Simulation summary

PBEsol run on Ti4N5 in I4/m, (0 0 1) face finished: work function Φ = 4.01 eV
r2SCAN run on MoAlGe in P3212, (11-22) face finished: work function Φ = 4.55 eV
PBEsol run on ThAl3 in P63/mmc, (10-11) face finished: work function Φ = 3.99 eV
r2SCAN+rVV10 run on Ag3BiSe4 in C2/m, (2 0 1) face finished: work function Φ = 5.27 eV
r2SCAN run on AgSe2 in Pa-3, (1 0 0) face finished: work function Φ = 5.25 eV
r2SCAN run on Ti2N (dititanium nitride) in Fd-3m, (1 0 0) face finished: work function Φ = 3.62 eV
RPBE run on niggliite (PtSn), (11-20) face finished: work function Φ = 4.39 eV
r2SCAN run on CaB4 (calcium tetraboride) in P4/mbm, (0 0 1) face finished: work function Φ = 2.87 eV
r2SCAN run on Mg2Au in Pnma, (100) surface finished: work function Φ = 3.47 eV
r2SCAN+D4 run on Li4F3 in R-3m, (01-15) face finished: work function Φ = 2.02 eV
r2SCAN run on Er3Mn2Co7 in R-3m, (10-11) face finished: work function Φ = 3.05 eV
r2SCAN run on ScAl7Ti8N16 in P-1, (0 1 -3) face finished: work function Φ = 2.61 eV
r2SCAN run on B20 cobalt monosilicide, (1 0 0) face, spin-restricted finished: work function Φ = 4.56 eV [experiment: CoSi (P213): work function = 4.87 eV (polycrystal)]
r2SCAN+rVV10 run on LaAl4 in I4/mmm, (1 0 1) face finished: work function Φ = 3.27 eV
r2SCAN run on V3Mn2Ru in P4/mmm, (1 0 3) face finished: work function Φ = 4.55 eV
r2SCAN+rVV10 run on Sc2OsRh in Fm-3m, (3 1 1) face finished: work function Φ = 3.62 eV